Calculated properties

compound, case, theory, remark, result
gas-phase fragmentation of precursor ion Rh(SiH₃)(CO)₂⁺ to product ion Rh(SiH₃)(CO)⁺ and neutral CO, -, ωB97M-V//ωB97X-D3(BJ), not checked against measurements, D(0 K) 1.34 eV
bare Ru(0001), "C atom (in C8H20N2Si; bonded to 3 H and C; C-C 1.52 Å; one of 3 alike) of reacted SiH2(NHtBu)2 (split into C8H21N2Si (on Ru) and H (on Ru)), coverage 0.63 per nm²", PBEsol ΔSCF on r²SCAN+rVV10 geometries, "its lab check passed, but had no case like this; other products may be lower", C 1s core-level binding energy relative to E_F (calibrated against one experimental peak) 284.35 eV
non-crystalline In-Ga oxide of metal composition In:Ga = 3:1, "In atom (bonded to 5 O; 3.41 Å from the defect) at an O vacancy (charge +2; the missing O was bonded to 1 In and 2 Ga; nearest metals Ga at 2.1 Å, In at 2.3 Å, Ga at 2.8 Å, In at 3.4 Å and Ga at 3.4 Å)", HSE06 on r²SCAN geometries, "such values missed their lab check, which had only other elements; a learned potential made the glass; includes a lasting rearrangement of the glass", ¹¹⁵In nuclear quadrupole coupling constant (C_Q) -151 MHz
reduced-density amorphous InGaZnO₄ (ρ = 5.53 g cm⁻³), "O atom (bonded to 1 In, 1 Ga and 1 Zn; 3.35 Å from the defect) at an O vacancy holding one H (charge +1; as H on metal; the missing O was bonded to 2 In, 1 Ga and 1 Zn; nearest metals Ga at 1.8 Å, In at 2.2 Å, In at 2.6 Å, Zn at 3.6 Å and Zn at 3.7 Å)", HSE06 on r²SCAN geometries, such values missed their lab check; a learned potential made the glass; includes a lasting rearrangement of the glass, ¹⁷O quadrupolar coupling constant C_Q -5.02 MHz
AlN(101̄0) surface without adsorbates, "reaction SiH4(g) → SiH3* + H* (dissociative adsorption; SiH3 goes to the Al atom and H to the N atom) at two top atoms that surface each other across a trough (bare Al and bare N), 1.23 nm² cell", r²SCAN+rVV10, -, Si-Al bond length of the newly formed bond in the product 2.52 Å; H-N bond length of the newly formed bond in the product 1.02 Å
clean ruthenium (0001) versus OH-terminated amorphous SiO₂ (4.1 OH/nm²), "initial uptake of (1-ethyl-1,4-cyclohexadiene)(ethylbenzene)ruthenium after the inhibitor acetic acid (100 Pa; a full layer wherever it stays), precursor at 10 Pa", transition-state theory on optB88-vdW//r²SCAN+rVV10 (no better than guessing on published processes), "r2SCAN+rVV10 missed its lab check on sticking probabilities; first steps on ideal surfaces, not a film's selectivity; one patch of a glass that a learned potential made; the reference surface relaxed to a lower form; the slab has a lower form; this approach missed its lab check on selectivity; uptake on Ru(0001) is rough; uptake on SiO2 is rough", base-10 logarithm of the uptake rate on Ru(0001) relative to SiO₂ at 150 °C -11.7
clean GaAs(001)-c(4×4)β, "reaction H2(g) → H* + H* (dissociative adsorption) at the two atoms of one dimer (bare As and bare As), the dimer is the middle one of its block, 1.28 nm² cell", transition-state theory on RPBE//r²SCAN+rVV10, r2SCAN+rVV10 missed its lab check on barriers, "decadic logarithm of the rate per available site in 1/s, from the gas phase over the barrier, at 1 Torr and 400 °C -12.6; decadic logarithm of the rate per available site in 1/s, from the gas phase over the barrier, at 1 Torr and 550 °C -9.5; decadic logarithm of the rate per available site in 1/s, from the gas phase over the barrier, at 1 Torr and 700 °C -7.4"
Ge, "V(Ge)-C(Ge) complex, net spin 0 μB at charge 0 and 1 μB at charge -1", HSE06, the spin is unsure; may be a broken-symmetry spin state; such energies were too low in their lab check, "vertical transition energy for radiative electron capture, initial charge state 0 0.49 eV; vertical photoionization energy for hole emission from charge state 0 0.30 eV"